DFT results

With r²SCAN, we obtain for ordered TiAuAl₀.₂₅In₀.₇₅ (Imm2, orthorhombic) a volume of 18 Å³ per atom.
With HSE06, we obtain for a (110) film of Y2NiIn (about 7 Å thick (on the ordered crystal's own axes), with Ga for the outermost In) a density of states within about 0.2 eV of the Fermi level of 0.608 states/eV per atom.